DFT results

Q: What does r2SCAN+D4 give for Cs2Li4PSb (Pmm2) (remark: doubtful)?
A: The static ε_r is 11.5.

Task: estimate the DFT (PBEsol) result for monoclinic WP2 (C2/m) (+3% strain applied along the [100] axis).
Answer: lowest ω_opt(Γ) (< 0 if imaginary) 125.1 cm⁻¹

Q: What does hybrid DFT (HSE06) give for BeZn2CdS4 (P-42m) (on the lattice of BeZn2CdSe4)?
A: The theoretical smallest direct gap is 2.703 eV.

Task: estimate the MACE-MPA-0 (machine-learned potential) result for tetragonal SrLa2YRu (P4/mmm).
Answer: incompressibility 46 GPa

Q: What does DFT (PBEsol) give for AgAl2S3I (Cm)?
A: The lowest ω_opt(Γ) (< 0 if imaginary) is 28.09 cm⁻¹, the average high-frequency dielectric constant is 5.498 and the n_∞ (orientational average) is 2.345.

Task: estimate the PET-OMAD-S (machine-learned potential) result for Mg2Hf2Zr (I4/mmm).
Answer: elastic constant C44 58.46 GPa, Poisson's ratio from the Hill-averaged bulk and shear moduli 0.301, aggregate compressional wave velocity V_P 3.814 km/s, v_t (polycrystal) 2.034 km/s and Debye temperature derived from elastic moduli 242.3 K

Task: estimate the optB88-vdW result for monoclinic La6As2SbBi3 (C2/m) (at p = 6 GPa).
Answer: electronic DOS in a window of about ±0.4 eV centered on the Fermi energy 0.221 states/eV per atom

Task: estimate the PET-OMat-S+D3(BJ) (machine-learned potential) result for N2S3O2 (C2/c) (remark: doubtful: it relaxed to a cell whose proportions differ from the given one's by over 8%; without LO-TO splitting).
Answer: ω_max(Γ) 1138 cm⁻¹

Task: estimate the DFT (r2SCAN) result for rhombohedral PdPbF6 (R-3m) (remark: doubtful: two programs disagree under PBEsol).
Answer: lowest ω_opt(Γ) (< 0 if imaginary) -62.46 cm⁻¹

Task: estimate the WC result for ε-Ag3Sn (Pmmn) (+1% (001) biaxial strain).
Answer: theoretical energy band gap 0.00 eV
Measurements on unstrained Ag3Sn (Pmmn) find a band gap of 0 eV (a metal, no gap).

Task: estimate the DFT (r2SCAN) result for tetragonal CaSc2Ni3 (P4/mmm).
Answer: formation energy -0.31 eV atom⁻¹

Task: estimate the MACE-MPA-0 (machine-learned potential) result for cubic NaPbSb (F-43m).
Answer: lowest ω_opt(Γ) (< 0 if imaginary) 88.91 cm⁻¹

Q: What does HSE12s give for trigonal AuPbAs (P3m1) (remark: without LO-TO splitting)?
A: The ω_max(Γ) is 168 cm⁻¹.

Q: What does DFT (r2SCAN) give for monoclinic Cs2CdZn2O4 (C2/m)?
A: The volume per atom is 17.4 Å^3/atom.

Task: estimate the HSEsol result for trigonal CdSnSe (P3m1).
Answer: electronic DOS in a window of about ±0.4 eV centered on the Fermi energy 0.309 states/eV per atom

Q: What does DFT (r2SCAN) give for orthorhombic BaPbZr2O6 (Imm2)?
A: The lowest ω_opt(Γ) (< 0 if imaginary) is 24.41 cm⁻¹, the average high-frequency dielectric constant is 4.976 and the n_∞ (orientational average) is 2.231.